First-principles data

Rh_W in a-WN, mean over sites / RPBE on r2SCAN geometries (remark: not checked against measurements; a learned potential made the glass; some hops differ from the host atom's; sites were chosen for an easy hop of the host's atom) / E_b(solute–V_W), neighbouring pair, positive for attraction -0.33 eV
the gas-phase dissociative electron attachment e⁻ + WH2Cl → WH2 + Cl⁻ / PBE0-D3(BJ)//ωB97X-D3(BJ) (remark: not checked against measurements) / E_th (thermochemical, 0 K) 0.90 eV
amorphous form of InGaZnO₄, O atom (bonded to 2 In and 1 Zn; to 3 In and 1 Zn without the defect; 3.54 Å from the defect) at interstitial H (charge +1; as a hydroxyl; nearest metals Zn at 2.4 Å, Ga at 2.5 Å, In at 2.8 Å, In at 2.9 Å and Zn at 2.9 Å) / DFT (r2SCAN) (remark: not checked against measurements; a learned potential made the glass; includes a lasting rearrangement of the glass; without the cell's charged background, about 0.2 eV higher per unit of positive charge; with the core hole its sign may differ) / initial-state O 1s core-level shift (CLS) from the mean O binding energy in the defect-free film -0.37 eV / O 1s binding energy shift in the initial-state approximation, relative to the same atom without the defect 0.03 eV
ZnO (P63mc) with Sc on 2.78% of the Zn sites (1.2×10²¹ cm⁻³), periodic array of neutral dopants, at the undoped r2SCAN lattice, no spin-orbit coupling / LAK on r2SCAN geometries (remark: not checked against measurements) / Fermi energy E_F above the conduction-band minimum (CBM) 1.152 eV
β-N₄Si₃ in #176, Ti substitutional on Si, charge -2, spin 1, about Cs symmetry / PBEsol on HSE06 geometries / total spin-up minus spin-down population of the N atoms 0.39 electrons / total spin-up minus spin-down population of the Si atoms 0.34 electrons / total spin-up minus spin-down population of the Ti atoms 1.27 electrons
rhombohedral GeTe, Ru substitutional on Ge / r2SCAN+rVV10 with HSE06 band edges (remark: spin-orbit coupling matters here, and is left out; less sure for a partly filled d or f shell; a charge may not be stable; this method missed its lab check) / (4-/3-) level relative to the valence band maximum 0.59 eV / (4-/3-) level's depth below the conduction band minimum 0.13 eV
bare Rh(111), surface Rh atom (bonded to H and 9 Rh; level with the adsorbate-free surface's top heavy atom; one of 2 alike) beside reacted SiH(NMe2)3 (split into C6H18N3Si (on Rh) and H (on Rh)), coverage 1.01 per nm² / r2SCAN+rVV10 (remark: other products may be lower) / Rh-H bond distance 1.92 Å / shortest Rh–Rh bond length 2.63 Å / d_max(Rh–Rh) 2.74 Å
gaseous ZnH(OH)⁺, doublet, cation of: hydrido(hydroxo)zinc / ωB97X-D3(BJ) / central atom–ligand distance d(Zn–H) 1.503 Å / interatomic distance d(Zn-O) 2.010 Å / H–Zn–O angle 179 degrees
am-HfO₂ with a surface OH concentration of 6.7 per nm², N atom (bonded to 2 C and Zr; one of 2 alike) of intact adsorbed ZrCp(NMe2)3, coverage 0.84 per nm² / HSE06 ΔSCF on r2SCAN+rVV10 geometries (remark: not checked against measurements; one small patch, and a learned potential made the glass; a bond of the surface opens) / N 1s XPS peak shift on the binding-energy scale, referenced to the N site bonded to 2 C and Zr in the gas-phase ZrCp(NMe2)3 precursor -0.60 eV
gaseous HfO, name: hafnium monoxide / PBE0-D3(BJ)//ωB97X-D3(BJ) (remark: not checked against measurements) / vertical IP 7.78 eV
initially bare RuAl(110), after adsorbing 8.0 N per nm², reaction NH3(g) → N(surface) + 3/2 H2(g), 1.00 nm² cell / RPBE//r2SCAN+rVV10 (remark: r2SCAN+rVV10 missed its lab check; r2SCAN+rVV10's magnetism here may be an artefact; this coverage is unstable against its neighbours, or a lower structure was missed) / average reaction energy from zero to this coverage 0.91 eV
am-SiO₂ with a surface OH concentration of 4.1 per nm², C atom (in C2H4; bonded to 2 H and C, and to Si of the surface) of reacted C2H4 (inserted into a surface Si-O bond), coverage 0.69 per nm² / r2SCAN+rVV10 (remark: one small patch, and a learned potential made the glass; the surface is metastable, as it has a lower form; other products may be lower) / minimum C–H bond length 1.09 Å / longest C–H bond 1.10 Å / d(C–C) 1.52 Å / C–Si(surf) bond length 1.86 Å / height h above the top non-H atom of the adsorbate-free slab -0.4 Å
P42/nmc-phase ZrO₂ (tetragonal), clamped to the polar phase's (001) plane at 0% biaxial strain, in its own lowest orientation / DFT (r2SCAN) (remark: the same calculation in r2SCAN+rVV10 missed its lab check) / average clamped static dielectric constant 59.6 / out-of-plane static dielectric constant (constant strain, c axis in plane) 81.7 / smallest principal component of the clamped static dielectric tensor 17.7 / intermediate principal value of the clamped static dielectric tensor 79.5 / maximum principal static dielectric constant, strain-clamped 81.7
an N vacancy near the interface of Si3N4 on Si(001), 0.1 Å into the Si from interface 1, at a site bonded to 3 Si / hybrid DFT (HSE06) (remark: one site in one model) / total spin magnetic moment (q = -1) 0.00 μB / shortest Si···Si separation across the vacancy, charge state -1 2.72 Å
gas-phase electron–SnOF₂ collision process yielding the SnF₂⁺ fragment ion, a neutral O atom and 2 free electrons / CCSD(T)//ωB97X-D3(BJ) (remark: not checked against measurements) / E_th (thermochemical, 0 K) 13.17 eV
gaseous InMe2(SMe), name: (methanethiolato)dimethylindium / B2GP-PLYP-D3(BJ)//ωB97X-D3(BJ) (remark: not checked against measurements) / vertical IP 8.50 eV / AIE 7.97 eV / adiabatic electron affinity 0.52 eV / anion VDE 1.34 eV
bare Ru(0001) versus amorphous SiO2 with 4.1 OH per nm², initial uptake of (1-ethyl-1,4-cyclohexadiene)(ethylbenzene)ruthenium after the inhibitor aniline (100 Pa; a layer with a one-molecule gap in each cell wherever it stays), precursor at 10 Pa / transition-state theory on optB88-vdW//r2SCAN+rVV10 (no better than guessing on published processes) (remark: r2SCAN+rVV10 missed its lab check on sticking probabilities; first steps on ideal surfaces, not a film's selectivity; one patch of a glass that a learned potential made; the reference surface relaxed to a lower form; the slab has a lower form; this approach missed its lab check on selectivity; uptake on Ru(0001) may be too high; uptake on SiO2 is rough) / log10 of the uptake selectivity for Ru(0001) over SiO₂ (ratio of rates) at 150 °C 0.9
extra Mg atom in phosphosilicate glass with one P to eight Si, mean over cells' lowest sites / DFT (r2SCAN) (remark: not checked against measurements; the glass is a bond-switching model) / (0/2+) level relative to the valence band maximum 2.57 eV
AlNi in #221 / r2SCAN + defect scattering theory (remark: not checked against measurements) / dilute-limit residual resistivity increase per at.% of excess Ni, off-stoichiometry accommodated by Ni antisites on the Al sublattice 3.65 μΩ·cm / dilute-limit residual resistivity increase per at.% of excess Al, off-stoichiometry accommodated by vacancies on the Ni sublattice 8.30 μΩ·cm
Si dangling bond with three Si back-bonds in the near-interface region of Si(001) covered by Si₂N₂O, 1.0 Å into the Si from interface 2, total charge 0, reaction: Si-H + H′2 → Si-H′ + HH′ / r2SCAN+rVV10 (remark: one path at one site in one model; the same calculation in HSE06 missed its lab check) / initial state (IS) energy with the noninteracting neutral passivated defect and H₂ gas molecule as the reference 0.69 eV / saddle-point energy measured from the neutral passivated site and a gas-phase H₂ molecule at infinite separation 2.54 eV / E_FS relative to isolated neutral passivated site + H₂(g) 0.69 eV
bare Mo(110), reaction SiH2(NEt2)2 → SiH(NEt2)2* + H* (SiH2(NEt2)2 = bis(diethylamino)silane) at a full inhibitor layer of aniline (bound by aniline → C6H6N* + ½ H2; 2.6 per nm²), 1.54 nm² cell, gas at 10 Pa / transition-state theory on optB88-vdW//r2SCAN+rVV10 (remark: not checked against measurements; a product has no bond to the surface, and might desorb; assumes that the H is carried off; with estimated vibrations) / log10 of the site-normalised net rate (s⁻¹) at 150 °C, parallel reactions not considered -13.8 / log10 of the site-normalised net rate (s⁻¹) at 250 °C, parallel reactions not considered -11.8 / log10 of the site-normalised net rate (s⁻¹) at 350 °C, parallel reactions not considered -10.4
reaction NH₃ + Si(NH₂)₃(NHSiH₃) → SiH₃(NH₂) + Si(NH₂)₄ in aqueous solution, undissociated molecules at 1 mol/L in pure water, no explicit solvent / PBE0-D3(BJ)/SMD//B3LYP-D4 (remark: checked against only a few measurements) / Δ_rG(25 °C) 12.2 kJ mol⁻¹
unsupported (011̄2) slab of corundum-type α-Al₂O₃ (space group R3̄c) containing 6 cation layers, indexed on a 4.8 × 4.8 × 13.0 Å cell, bare / one-shot HSE06 on r2SCAN+rVV10 orbitals and geometries (remark: this method missed its lab check; the k-mesh can miss a band edge) / IE from the bulk valence band edge (two-face mean) 8.04 eV
gas-phase reaction SiH2Me2 + NH3 → SiH2Me(NH2) + CH4 / r2SCAN-D4//PBE0-D3(BJ) (remark: not checked against measurements; the barrier from the reactants' complex may be much higher) / enthalpy of activation, ΔH‡, at T = 298 K for a single step, with separated reactants as the zero of enthalpy 192.8 kJ mol⁻¹